{"formula": "bare Rh(111)", "case": "surface Rh atom (bonded to 9 Rh, and to O of the adsorbate; 0.1 Å above the adsorbate-free surface's top heavy atom) beside reacted MoOCl4 (split into Cl2MoO (on Rh) and 2 × Cl (on Rh)), coverage 1.01 per nm²", "xc": "r2SCAN+rVV10", "remark": "other products may be lower", "smallest bonded Rh–Rh distance [Å]": 2.59, "upper end of the Rh–Rh bond-length range [Å]": 2.81, "length of the Rh-O bond to the adsorbed species [Å]": 2.13}